Computed values

| Crystal | Theory | Remark | ΔE$_{rxn}$ (species adsorbed separately) [eV] |
|---|---|---|---|
| bond scission in adsorbed NCCN to give 2 CN* on Ir(211) | RPBE//rev-vdW-DF2 | not checked against measurements | -1.01 |